At the r²SCAN+rVV10 with HSE06 band edges level, $\mathrm{Ti_{i}}$ in alpha-germanium monotelluride [R3m, #160] (growth conditions chosen to minimise the dopant's formation energy, Ti chemical potential -2.34 eV referenced to the element) (remark: a lower state may be missing; not checked against measurements) shows an E$_{form}$ at the VBM (q = +4) of 1.93 eV, an E$_{form}$ at the VBM (q = +3) of 1.94 eV, an E$_{form}$ at the VBM (q = +2) of 2.01 eV, an E$_{form}$ at the VBM (q = +1) of 2.48 eV and a formation energy with the Fermi level at midgap of 2.73 eV.